| compound | space group | functional | remark | result |
|---|---|---|---|---|
| Pb$_{3}$Zr$_{2}$TiO$_{9}$ | P3m1, trigonal | DFT-HSE06 | - | calculated band gap 4.14 eV |
| Sr$_{3}$CaPb$_{2}$Ti$_{2}$O$_{12}$ | P$\bar{4}$, tetragonal | DFT-PBE | doubtful: it includes the strain energy of another functional's geometry | energy of mixing from Sr2PbTiO6 and Ca2PbTiO6 in the I4/m structure 2.207 meV/atom |